Calculated properties

When Mg3Ag12Ga [P4/mmm] is calculated with DFT (r2SCAN), the formation energy from the elements is -0.09 eV per atom.

We ran DFT (r2SCAN) on Mo4HfSc [#216] and found that its formation energy from the elements is -0.07 eV per atom.